First-principles data

When W–O bond cleavage in WO₂(OH)-OWO₂OH (a cluster model of WO₃) by HF in aqueous solution (3 further explicit waters, etchant at 1 mol/L, an alternative to the lowest path found, a path on which the metal first binds the new group) is calculated with LC-ωPBE-D3(BJ)/SMD//B3LYP-D4 (remark: this method missed its lab check; the metal has fewer neighbors than in many solids, so may react far more easily than its film; the metal may hold too few waters; ωB97M-V's barriers on metals are below measured ones; forms with a further bridge, which can be much lower, were left out), the effective activation Gibbs energy at 25 °C (maximum rise above the lowest preceding minimum, reactants included) is 49.4 kJ mol⁻¹.
When nitrogen incorporated in place of oxygen in an amorphous oxide of In, Ga and Zn in the atomic ratio 2:3:1 (at an O site originally bonded to Ga at 1.94 Å, Ga at 2.06 Å, In at 2.23 Å, In at 2.37 Å) is calculated with HSE06 (relaxed in HSE06) (remark: a learned potential made the glass; not checked against measurements, and a related check on crystals missed; one site in one model), the donor ionization energy (0/+1) is 0.27 eV, the (-1/0) defect level below the bottom of the conduction band is 1.36 eV, the (-1/+1) defect level above the top of the valence band is 1.77 eV, the (0/+1) defect level above the top of the valence band is 2.31 eV and the acceptor ionization energy (-1/0) is 1.23 eV.
When the gas-phase reaction Ti(hmds)(OMe)3 → Ti(OMe)3 + hmds (hmds: bis(trimethylsilyl)amido) is calculated with a collision-limit estimate on PBE0-D3(BJ) (remark: not checked against measurements), the upper bound on log10(k∞/s⁻¹) at 200 °C is -17.0, the upper bound on log10(k∞/s⁻¹) at 300 °C is -10.0 and the upper bound on log10(k∞/s⁻¹) at 400 °C is -5.1.
We ran DLPNO-CCSD(T)/CBS//B3LYP-D4 plus ωB97M-V/SMD solvation with no outer waters and a literature proton hydration energy on the reaction [MoO₃(C₂H₃O₂)]⁻ + H₂O ⇌ [MoO₃(C₂H₃O₂)(OH)]²⁻ + H⁺ in aqueous solution (ligand, in any protonation state: acetate) (remark: the same calculation in ωB97M-V/SMD missed its lab check; the method's mean absolute error on like measurements is 4.4 log units) and found that its −log K_a at 25 °C is 13.9.
We ran transition-state theory on optB88-vdW//r2SCAN+rVV10 on the reaction Ru(EtCp)2 → C14H17Ru* + H* (by C-H scission; Ru(EtCp)2 = bis(ethylcyclopentadienyl)ruthenium) at a full inhibitor layer of methoxytrimethylsilane (bound by SiMe3(OMe) → SiC4H11O* + ½ H2; 2.5 per nm²) on clean ruthenium (0001) surface (1.57 nm² cell, gas at 10 Pa) (remark: not checked against measurements; an unconfirmed saddle; assumes that the H is carried off; with estimated vibrations) and found that its log10 of the net rate per site in s⁻¹ at 150 °C, for this reaction in the absence of competing ones is -6.3, its log10 of the net rate per site in s⁻¹ at 250 °C, for this reaction in the absence of competing ones is -5.4 and its log10 of the net rate per site in s⁻¹ at 350 °C, for this reaction in the absence of competing ones is -4.8.
We ran HSE06 + transition-state theory with r2SCAN prefactors on oxygen vacancy in amorphous Ga–Zn–O (Ga:Zn = 1:5) (150-atom sample no. 2) (remark: a learned potential made the glass; not checked against measurements) and found that its base-10 logarithm of the defect diffusivity in cm²/s at 100 °C in the +2 charge state is -24.4, its base-10 logarithm of the defect diffusivity in cm²/s at 200 °C in the +2 charge state is -19.4, its base-10 logarithm of the defect diffusivity in cm²/s at 300 °C in the +2 charge state is -16.2 and its base-10 logarithm of the defect diffusivity in cm²/s at 400 °C in the +2 charge state is -13.9.
We ran r²SCAN on an In atom (neighbours O at 2.11, 2.12, 2.13, 2.15 and 2.25 Å; nearest metal Zn at 2.99 Å; 2.02 Å from the defect) at an O vacancy holding one H (charge 0; as H on metal; the missing O was bonded to 2 In and 2 Zn; nearest metals In at 1.8 Å, In at 2.0 Å, In at 2.5 Å, Zn at 2.5 Å and Zn at 2.8 Å) in amorphous mixed oxide of indium, gallium and zinc in the atomic proportions 5:1:6 (remark: a learned potential made the glass; it may ionize in a larger cell; this form is never the stable one in HSE06) and found that its s-orbital spin population in the atom's PAW sphere is 0.027 electrons, its p-orbital spin population in the atom's PAW sphere is 0.030 electrons and its d-projected spin population within the atomic PAW sphere is 0.012 electrons.
When monoclinic (P21/c) Hf0.5Zr0.5O2 with Er on 12.5% of the cation sites and compensating vacancies on 3.12% of the O sites (stress-free, one quasi-random Hf14Zr14Er4O62 cell) is calculated with r2SCAN+rVV10, the mean Born effective charge on Er atoms is 3.89 e, the mean Born effective charge on Hf atoms is 5.11 e, the mean Born effective charge on Zr atoms is 5.18 e and the mean Born effective charge on O atoms is -2.58 e.